First-principles data

Compound	Case	Method	Remark	Result
gas-phase ion-pair formation e⁻ + RuCpMe(CO) → RuCpMe⁻ + CO⁺ + e⁻	-	B2GP-PLYP-D3(BJ)//ωB97X-D3(BJ)	not checked against measurements; a ground state's spin is unsure; spin-contaminated	thermochemical threshold energy at 0 K 15.84 eV
bare buckled-dimer Si(100), p(2×2) cell, following HBr adsorption to 3.4 × 10¹⁴ molecules cm⁻²	in-plane supercell area: 1.18 nm2	r2SCAN+rVV10	-	mean Bader charge (added Br bonded to 1 Si) -0.69 e; mean Br-Si bond length (added Br bonded to 1 Si) 2.244 Å
thermal ALD of RuSi on Ru/Si-terminated CsCl-type RuSi(110) from [RuCl2(CO)3]2, then SiH4	doses: 10 Pa for 2 s then 100 Pa for 10 s, with 5 s purges	a mean-field microkinetic model on RPBE//rev-vdW-DF2 (worse than guessing on published processes)	this model missed its lab check; growth from the precursor alone may be false; the model has no sink for the precursor's carbon, so any that stays limits growth; some by-products' volatility is assumed; self-limited growth, off the film's composition, with solid SiC favoured	net Ru growth per cycle (100 °C) 4.8 atoms/nm²; net Si growth per cycle (100 °C) 7.2 atoms/nm²
plasma-free ALD of Ru metal on Ru(0001) with [RuCl2(CO)3]2 and SiH(CH3)3	doses: 10 Pa for 2 s then 100 Pa for 10 s, with 5 s purges	a mean-field microkinetic model on optB88-vdW//rev-vdW-DF2 (worse than guessing on published processes)	this model missed its lab check; the model has no sink for the precursor's carbon, so any that stays limits growth; no growth of Ru, with solid C favoured; that may be false, as this functional puts deposition too far uphill	net Ru growth per cycle (200 °C) 0.00 atoms/nm²; net Ru growth per cycle (300 °C) 0.00 atoms/nm²; net Ru growth per cycle (400 °C) 0.00 atoms/nm²
methylated a-SiO2 slab modeling SiOCH, bearing 2.8 Si-CH3 groups and 1.4 OH groups per nm²	HfCl4 adsorbed on a full inhibitor layer of acetic acid (bound by AcOH + OH* → C2H3O2* + H2O; 0.7 per nm²), surface cell area 1.45 nm², p = 10 Pa	transition-state theory on rev-vdW-DF2//r2SCAN+rVV10	not checked against measurements; one patch of a glass that a learned potential made; the slab may have a lower form; with estimated vibrations	log10 of the equilibrium fractional coverage by the intact molecule, ignoring reactions (250 °C) -4.6
CH3N(C)CH2CCH2 + O → CH3N(C)CH2CCH + OH reaction with all species adsorbed on Ni(111)	-	rev-vdW-DF2	not checked against measurements	reaction energy (each species adsorbed separately) -0.54 eV
amorphous phase of InGaZnO4 (270 K/ps quench)	O atom (neighbours In at 2.05 Å (which has 5 O), In at 2.05 Å (5 O), In at 2.10 Å (6 O)), quenched structure 1, no defects, broadening of 1 eV, energy axis shifted so the ZnO peak matches experiment	r2SCAN with a full core hole	not checked against measurements; a learned potential made the glass	peak cross-section of the O K-edge absorption (1st of 4 peaks) 0.72 Mb; peak cross-section of the O K-edge absorption (2nd of 4 peaks) 0.81 Mb; peak cross-section of the O K-edge absorption (3rd of 4 peaks) 0.63 Mb; peak cross-section of the O K-edge absorption (4th of 4 peaks) 0.45 Mb
reaction 11/2 [Al(N(CH3)2)3]2(g) + RuF5(g) → RuAl6(s) + 5 Al(N(CH3)2)2F(g) + 23/2 HN(CH3)2(g) + 23/2 CH3NCH2(g)	-	ωB97M-V with measured sublimation enthalpies and rev-vdW-DF2's formation energy of the solid	this method missed its lab check	reaction enthalpy at 298 K 16.94 eV